Computed values

Task: estimate the HSE06 ΔSCF on r2SCAN+rVV10 geometries result for a surface Ti atom (bonded to 5 O, and to O of the adsorbate; 1.6 Å below the adsorbate-free surface's top heavy atom) beside intact adsorbed BuOH on hydroxylated anatase TiO2(001) slab with 4.7 terminally bound OH per nm² of surface (0.78 nm⁻² coverage) (remark: the real surface's full reconstruction is left out; less sure for a transition metal in a compound).
Answer: Ti 2p3/2 binding energy shift relative to the substrate peak 0.01 eV

Task: estimate the transition-state theory with Eckart tunneling on ωB97M-V//ωB97X-D3(BJ) result for the bimolecular gas-phase exchange SiBr3CH3 + Al(CH3)3 → SiBr2(CH3)2 + Al(CH3)2Br (remark: not checked against measurements).
Answer: log10(k_∞/k_coll) at 100 °C -18.0, log10(k_∞/k_coll) at 200 °C -15.5, log10(k_∞/k_coll) at 300 °C -13.9 and log10(k_∞/k_coll) at 400 °C -12.7

Q: What does ωB97M-V/C-PCM//B3LYP-D4 give for the oxidation of the Al–P bond in the AlP cluster model AlCl2(H2O)-PH2 by Br2 in aqueous solution (1 M etchant, +3 explicit H2O, multi-step oxidation) (remark: this method missed its lab check; includes the metal's uptake of water; the metal may hold too few waters)?
A: The G_rel of the reactant complex (RC) at 25 °C, with the infinitely separated reactants set to zero is -10.4 kJ mol⁻¹, the Gibbs energy of the intermediate relative to the separated reactants (with the bond whole and no new group other than water on the metal after the oxidant has split, 25 °C) is -262.7 kJ/mol, the ΔG_TS2 relative to the free reactants (Al-P breaking, T = 25 °C) is -257.6 kJ mol⁻¹ and the G_rel of the product complex (25 °C, reference: infinitely separated reactants) is -285.0 kJ mol⁻¹.

Q: What does ωB97M-V//r2SCAN+rVV10 give for the reaction O-H* + O-In(NMe2)2* → (O)2In(NMe2)* + HNMe2 (later ligand exchange; following O-H* + In(NMe2)3 → O-In(NMe2)2* + HNMe2; the grafted In is bonded to two O of the surface) on hydroxylated bixbyite In2O3(111) (3.4 bridging OH nm⁻²) (surface supercell of 1.78 nm²) (remark: r2SCAN+rVV10 missed its lab check on barriers)?
A: The reaction barrier is 0.16 eV and the reverse reaction barrier relative to the adsorbed product state is 0.12 eV.

Task: estimate the DD-RSH-CAM result for a Bi-for-Al substitution in ordered In0.75Al0.25As in P-43m (chemically ordered alloy).
Answer: highest stable charge q 2 e and lowest thermodynamically stable charge state 0.00 e

Task: estimate the HSE06 result for substitutional Li in C in Fd-3m (charge 0, spin 3/2, about C3v symmetry, nucleus: C with 4 C at 1.53 to 1.55 Å, 2.33 Å from the atom with the most spin, mean of 3 alike).
Answer: isotropic ¹³C hyperfine coupling constant 11.2 MHz, dipolar ¹³C hyperfine coupling constant T (A∥ = a_iso + 2T) 2.08 MHz, Voronoi spin population of the atom 0.044 electrons, integrated s spin density inside the atomic PAW sphere 0.005 electrons and spin-up minus spin-down p occupation in the atom's PAW sphere 0.029 electrons

Task: estimate the r2SCAN on r2SCAN+rVV10 geometries result for a surface Hf atom (bonded to 7 O, and to Cl of the adsorbate; 3.8 Å below the adsorbate-free surface's top heavy atom) beside intact adsorbed BCl3 on amorphous HfO2 with 6.7 F per nm² (coverage 0.84 per nm²) (remark: one small patch, and a learned potential made the glass; the surface is metastable, as it has a lower form).
Answer: Bader atomic charge q(Hf) in the electronic ground state 2.65 e and Bader charge on core-ionised Hf, counting the hole's positive charge 2.76 e

Q: What does r2SCAN give for a Ga atom (bonded to 4 O; 3.35 Å from the defect) at interstitial H (charge -1; as a hydroxyl; nearest metals Zn at 2.4 Å, Zn at 2.5 Å, In at 2.6 Å, Ga at 2.9 Å and Ga at 3.3 Å) in a-In–Ga–Zn–O with cation ratio In:Ga:Zn = 2:3:1 (remark: such values missed their lab check; a learned potential made the glass; metals trap two of the electrons, and in HSE06 such forms are almost never as stable as charge +1; includes a lasting rearrangement of the glass)?
A: The ⁷¹Ga C_Q is 8.5 MHz and the asymmetry parameter of the nuclear quadrupole interaction is 0.70.

Q: What does r2SCAN give for an In atom (bonded to 5 O; 3.98 Å from the defect) at an O vacancy (charge +2; the missing O was bonded to 2 In and 1 Ga; nearest metals In at 2.2 Å, Ga at 2.8 Å, In at 3.0 Å, Zn at 3.2 Å and Ga at 3.3 Å) in a-In–Ga–Zn–O with cation ratio In:Ga:Zn = 1:3:2 (remark: such values missed their lab check, which had only other elements; a learned potential made the glass)?
A: The QCC C_Q for In-115 is 256 MHz and the asymmetry parameter of the nuclear quadrupole interaction is 0.69.

Q: What does PBEsol on HSE06 geometries give for a Ga dangling bond (backed by three N) with Si in place of the Ga (charge 0; 0.6 Å into the GaN from the interface at the Ga face (0001) of GaN; nearest its centre are Si at 0.0 Å, N at 1.9 Å and N at 1.9 Å) in a stack of SiO2 on the polar planes of GaN (remark: atoms' shifts narrowly missed their lab check; one small model of the interface)?
A: The initial-state ΔBE(N 1s) due to the defect (avg. of 2 atoms, lower ΔBE of 2 site types 1.9 Å from defect center) is 0.21 eV, the initial-state contribution to the defect-induced N 1s binding-energy shift ΔE_B of an individual atom 1.9 Å from the defect center (algebraically higher of 2 distinct shifts at that distance) is 0.25 eV, the defect-induced initial-state Ga 2p CLS of a single atom at 3.0 Å from the centre of the defect is 0.12 eV, the initial-state ΔBE(Ga 2p) due to the defect (avg. of 2 atoms, lower ΔBE of 2 site types 3.1 Å from defect center) is 0.12 eV, the mean initial-state Ga 2p core-level shift (CLS) in binding energy due to the defect for 2 atoms at 3.1 Å from its centre (higher in value of 2 inequivalent sets there) is 0.17 eV and the defect-induced initial-state O 1s CLS of a single atom at 3.1 Å from the centre of the defect is 0.17 eV.

Task: estimate the TASK result for Cu_Ga point defect close to the interface of amorphous SiO2 on amorphous InGaZnO4 (2.8 Å into the a-InGaZnO4 from interface 1) (remark: one site in one model; the glass itself may hold the carrier; includes a wider rearrangement of the stack).
Answer: thermodynamic charge-state transition energy (-1/-2) measured from the valence band top of amorphous InGaZnO4 2.12 eV

Task: estimate the harmonic transition-state theory on optB88-vdW//rev-vdW-DF2 result for the elementary step Cu(hfac)(cod)* → Cu(cyclo[CH2CH2CHCHCH2CHCHCH])(hfac)* + H* on θ-CuAl2(001) (Al termination) precovered with 3.8 CH3/nm² (1.83 nm² cell, cod: 1,5-cyclooctadiene, hfac: hexafluoroacetylacetonate) (remark: the same calculation in rev-vdW-DF2 missed its lab check on clean surfaces' barriers; the surface itself rearranges; a bond is so stretched that an adsorbate may be little more than its pieces; an adsorbed state may be short-lived; it may split as it lands; the search may have missed a lower arrangement of the layer; may be too fast, as any rise to the separated fragments isn't counted).
Answer: lg(k_fwd/s⁻¹) at 200 °C -3.7, lg(k_fwd/s⁻¹) at 300 °C -0.7 and lg(k_fwd/s⁻¹) at 400 °C 1.4